Simulation summary

According to PBEsol at r2SCAN's lattice, H in an interstitial position in wurtzite zinc oxide (charge +1, C3v symmetry, local vibrational mode: the 3rd highest of 3, mostly of atoms other than the defect's H, in a phonon gap) (remark: its lab check passed, but had no case like this) has a ν_harm of 331 1/cm.
According to LC-ωPBE, a N3≡Ga• dangling bond near the SiO2/Al0.25Ga0.75N polar-face interfaces (0.6 Å into the Al0.25Ga0.75N from interface 1, the metal face, (0001), of Al0.25Ga0.75N against SiO2, total charge 0, reaction: Ga• + H2O → Ga-OH + H) (remark: one path at one site in one model; the released atom ends up bonded, not free; an end point may not be fully relaxed; may include a change elsewhere in the stack; the end is hardly a minimum; the reactants have a lower arrangement; the products have a lower arrangement; not checked against measurements) has an energy of reaction (final minus initial state) of 1.94 eV.